compound	system	method	remark	result
lanthanum-doped ZrO₂ in the polar Pca2_1 phase, La on 6.25% of cation sites with compensating V_O on 1.56% of O sites	(111) thin film, in-plane biaxial strain -3%, one Zr₃₀La₂O₆₃ quasirandom supercell, homogeneous ferroelectric switching along the Pbcm path in which O²⁻ penetrates the cation planes	r2SCAN+rVV10	not checked against measurements	energy barrier to polarisation reversal, ΔEb 98.8 meV per formula unit; energy difference between the reversed and initial states at fixed dopant positions 13.0 meV per formula unit; spontaneous polarization Ps (half the switched charge along c) 62.2 μC cm⁻²; out-of-plane component of the spontaneous polarization (Ps) 37.6 μC cm⁻²
(Ca, Zr)-codoped w-AlN with Ca on 8.33% and Zr on 8.33% of cation sites	(0001) thin film, +3% epitaxial strain, one Al₄₀Ca₄Zr₄N₄₈ SQS supercell, lowest unconstrained path found for ferroelectric switching of 48 f.u.	r2SCAN+rVV10	not checked against measurements	energy barrier to polarisation reversal, ΔEb 59.2 meV per formula unit
wurtzite AlN with Mg on 8.33% of the cation sites and Zr on 8.33% of the cation sites	(0001) film at +3% biaxial strain, one quasi-random Al40Mg4Zr4N48 cell, lowest unconstrained path found for polarization reversal in 48 formula units	r2SCAN+rVV10	not checked against measurements	energy barrier to polarisation reversal, ΔEb 63.8 meV per formula unit
polar orthorhombic (Pca21) HfO₂ with Ce on 12.5% of the cation sites	(111) thin film, 0% epitaxial strain, one Hf₂₈Ce₄O₆₄ SQS supercell, lowest unconstrained path found for ferroelectric switching of 32 f.u.	HSE06 on r2SCAN+rVV10 geometries	not checked against measurements	energy barrier to polarisation reversal, ΔEb 52.2 meV per formula unit
(Zn, Ti)-codoped w-GaN with Zn on 16.7% and Ti on 16.7% of cation sites	(0001) thin film, +2% epitaxial strain, one Ga₃₂Zn₈Ti₈N₄₈ SQS supercell, lowest unconstrained path found for ferroelectric switching of 48 f.u.	HSE06 on r2SCAN+rVV10 geometries	not checked against measurements	energy barrier to polarisation reversal, ΔEb 82.6 meV per formula unit
polar orthorhombic (Pca21) Hf₀.₅Zr₀.₅O₂ with N on 1.56% of the anion sites and F on 1.56% of the anion sites	0 GPa, one Hf₁₆Zr₁₆O₆₂NF quasirandom supercell, lowest of the unconstrained ferroelectric switching paths found, 32 formula units	HSE06 on r2SCAN+rVV10 geometries	not checked against measurements	energy barrier to polarisation reversal, ΔEb 66.0 meV per formula unit
AlN (wurtzite), Hf content 6.25% of cation sites, compensating cation vacancies 2.08% of cation sites	(0001) thin film, +2% epitaxial strain, one Al₄₄Hf₃N₄₈ SQS supercell, lowest unconstrained path found for ferroelectric switching of 48 f.u.	PBEsol	not checked against measurements	energy barrier to polarisation reversal, ΔEb 68.0 meV per formula unit
scandium-doped Hf₀.₇₅Zr₀.₂₅O₂ in the polar Pca2_1 phase, Sc on 6.25% of cation sites with compensating V_O on 1.56% of O sites	no applied stress, one quasirandom Hf₂₃Zr₇Sc₂O₆₃ supercell, single-domain homogeneous reversal by way of the T phase (P4_2/nmc)	HSE06 on r2SCAN+rVV10 geometries	not checked against measurements	energy barrier to polarisation reversal, ΔEb 53.9 meV per formula unit
orthorhombic (oIII, Pca2_1) HfO₂ with 1.56% of its oxygen sites left vacant without charge compensation	Hf₃₂O₆₃ supercell of a (001) film at 0% biaxial strain, uniform switching path where polar and spacer layers trade places in function	r2SCAN+rVV10	not checked against measurements	energy barrier to polarisation reversal, ΔEb 86.5 meV per formula unit; energy difference between the reversed and initial states at fixed dopant positions 8.3 meV per formula unit; spontaneous polarization Ps (half the switched charge along c) 54.5 μC cm⁻²
polar Pca2₁ phase of HfO₂ with 3.12 cat.% Sc and 3.12 cat.% V	no applied stress, one quasirandom Hf₃₀ScVO₆₄ supercell, single-domain homogeneous reversal by way of the T phase (P4_2/nmc)	HSE06 on r2SCAN+rVV10 geometries	not checked against measurements	energy barrier to polarisation reversal, ΔEb 49.7 meV per formula unit
ZnO (wurtzite), Ge content 2.08% of cation sites, compensating cation vacancies 2.08% of cation sites	unstressed, one Zn₄₆GeO₄₈ SQS, uniform polarity inversion across the flat-layer hexagonal state	LDA	not checked against measurements	energy barrier to polarisation reversal, ΔEb 106.1 meV per formula unit; energy difference between the reversed and initial states at fixed dopant positions 0.0 meV per formula unit; spontaneous polarization Ps (half the switched charge along c) 87.9 μC cm⁻²
neodymium-doped HfO₂ in the polar Pca2_1 phase, Nd on 6.25% of cation sites with compensating V_O on 1.56% of O sites	(111) thin film, 0% epitaxial strain, one Hf₃₀Nd₂O₆₃ SQS supercell, lowest unconstrained path found for ferroelectric switching of 32 f.u.	HSE06 on r2SCAN+rVV10 geometries	not checked against measurements	energy barrier to polarisation reversal, ΔEb 57.6 meV per formula unit
ZnO (wurtzite), Al content 8.33% of cation sites, compensating cation vacancies 4.17% of cation sites	unstressed, one Zn₄₂Al₄O₄₈ SQS, uniform polarity inversion across the flat-layer hexagonal state	PBEsol	not checked against measurements	energy barrier to polarisation reversal, ΔEb 91.5 meV per formula unit; energy difference between the reversed and initial states at fixed dopant positions 0.1 meV per formula unit
Y-doped wurtzite AlN with Y on 8.33% of cation sites	(0001) thin film, -1% epitaxial strain, one Al₄₄Y₄N₄₈ SQS supercell, lowest unconstrained path found for ferroelectric switching of 48 f.u.	LDA	not checked against measurements	energy barrier to polarisation reversal, ΔEb 77.2 meV per formula unit
wurtzite GaN with Sr on 25% of the cation sites and Zr on 25% of the cation sites	stress-free, one quasi-random Ga24Sr12Zr12N48 cell, uniform polarization reversal through the layered hexagonal structure	LDA	not checked against measurements	energy barrier to polarisation reversal, ΔEb 176.5 meV per formula unit; energy difference between the reversed and initial states at fixed dopant positions -2.3 meV per formula unit; spontaneous polarization Ps (half the switched charge along c) 99.0 μC cm⁻²
gadolinium-doped HfO₂ in the polar Pca2_1 phase, Gd on 6.25% of cation sites with compensating V_O on 1.56% of O sites	(001) thin film, in-plane biaxial strain -1%, one Hf₃₀Gd₂O₆₃ quasirandom supercell, homogeneous ferroelectric switching along the Pbcm path in which O²⁻ penetrates the cation planes	r2SCAN+rVV10	not checked against measurements	energy barrier to polarisation reversal, ΔEb 158.4 meV per formula unit; energy difference between the reversed and initial states at fixed dopant positions 3.5 meV per formula unit; spontaneous polarization Ps (half the switched charge along c) 66.6 μC cm⁻²
orthorhombic (oIII, Pca2_1) ZrO₂ with 1.56% of its oxygen sites left vacant without charge compensation	(001) film at 0% biaxial strain, Zr32O63 cell, lowest unconstrained path found for polarization reversal in 32 formula units	LDA	not checked against measurements; a path that begins at a vacancy wasn't tried	energy barrier to polarisation reversal, ΔEb 32.8 meV per formula unit
polar orthorhombic (Pca21) ZrO₂ with N on 3.12% of the anion sites and F on 3.12% of the anion sites	homogeneous switching via polar/spacer layer exchange, stress-free Zr₃₂O₆₀N₂F₂ cell	r²SCAN	not checked against measurements	energy barrier to polarisation reversal, ΔEb 63.6 meV per formula unit; energy difference between the reversed and initial states at fixed dopant positions 47.5 meV per formula unit; spontaneous polarization Ps (half the switched charge along c) 49.1 μC cm⁻²
polar o-Hf₀.₅Zr₀.₅O₂ co-doped with cation-site Al (6.25%) and anion-site H (3.12%)	0 GPa, one Hf₁₅Zr₁₅Al₂O₆₂H₂ quasirandom supercell, lowest of the unconstrained ferroelectric switching paths found, 32 formula units	PBEsol	not checked against measurements	energy barrier to polarisation reversal, ΔEb 40.1 meV per formula unit
wurtzite AlN with Mg on 4.17% of the cation sites and Ge on 4.17% of the cation sites	stress-free, one quasi-random Al44Mg2Ge2N48 cell, lowest unconstrained path found for polarization reversal in 48 formula units	r²SCAN	not checked against measurements	energy barrier to polarisation reversal, ΔEb 87.6 meV per formula unit
wurtzite AlN with Zr on 6.25% of the cation sites and compensating vacancies on 2.08% of the cation sites	(0001) film at -1% biaxial strain, one quasi-random Al44Zr3N48 cell, lowest unconstrained path found for polarization reversal in 48 formula units	LDA	not checked against measurements	energy barrier to polarisation reversal, ΔEb 78.6 meV per formula unit
wurtzite GaN with Ca on 8.33% of the cation sites and Nb on 4.17% of the cation sites	stress-free, one quasi-random Ga42Ca4Nb2N48 cell, lowest unconstrained path found for polarization reversal in 48 formula units	r²SCAN	not checked against measurements	energy barrier to polarisation reversal, ΔEb 91.8 meV per formula unit
polar Pca2₁ phase of ZrO₂ with 3.12 cat.% Ga and 3.12 cat.% V	no applied stress, one quasirandom Zr₃₀GaVO₆₄ supercell, single-domain homogeneous reversal by way of the T phase (P4_2/nmc)	r²SCAN	not checked against measurements	energy barrier to polarisation reversal, ΔEb 17.0 meV per formula unit; energy difference between the reversed and initial states at fixed dopant positions 2.7 meV per formula unit; spontaneous polarization Ps (half the switched charge along c) 43.2 μC cm⁻²
magnesium-doped HfO₂ in the polar Pca2_1 phase, Mg on 6.25% of cation sites with compensating V_O on 3.12% of O sites	ε = -2% (biaxial), (111) film, Hf₃₀Mg₂O₆₂ SQS supercell, uniform P reversal along the tetragonal-mediated path	LDA	not checked against measurements; the tetragonal structure is distorted	energy barrier to polarisation reversal, ΔEb 34.3 meV per formula unit; energy difference between the reversed and initial states at fixed dopant positions 11.6 meV per formula unit; spontaneous polarization Ps (half the switched charge along c) 47.6 μC cm⁻²